DFT results

β-silicon nitride (P63/m), As(N) center, site N 6h, q=+2, As off-site (interstitial + vacancy type), no ph-e scattering, N_def = 1e20 cm^-3, directional avg. by PBEsol (partly with r2SCAN force constants) + T-matrix and Boltzmann transport (remark: the same calculation in r2SCAN missed its lab check on dopants that give free carriers; the defect's scattering is probably a little low; this method makes the pure crystal's conductivity far too high; a defect's relative effect may be much too large) => reduction of the lattice thermal conductivity at 300 K 71 %
CoSi2(111) without adsorbates, its outer trilayer consisting of one Co plane between two Si planes by PBEsol ΔSCF on r2SCAN+rVV10 geometries (remark: its lab check passed, but had no case like this) => core-level Si 2p3/2 binding energy (interior line, in the bulk, from the Fermi level, calibrated to one measured line) 99.58 eV
aminated monoclinic HfO2 (001), bearing 3.8 bridging NH2 per nm² and 3.8 bridging OH per nm², etch step *Hf + *OH + HCl(g) + H2O(g) → *Hf-Cl + H2O(g) + H2O(g) (HCl turning OH into H2O, with H2O as the proton's relay), cell area 1.06 nm² by HSE06-D3(BJ)//r2SCAN+rVV10 (remark: not checked against measurements; other bonds change too; the surface is metastable, as it has a lower form) => reaction energy (from the separated reactants to the separated products) 0.58 eV, reaction energy (from the separated reactants to the adsorbed products, before desorption) -1.93 eV, desorption energy of both gaseous products 2.51 eV
interstitial O2 in amorphous In-Zn-O (In:Zn = 1:2), at a site beside a void where it rests at charge 0 as a triplet O2 molecule, with O bonded to Zn at 2.17 Å, Zn at 2.43 Å, and O bonded to no metal by DFT (r2SCAN) (remark: a learned potential made the glass; not checked against measurements, and a related check on crystals missed; one site in one model) => transition level below conduction band (0/-1) 0.62 eV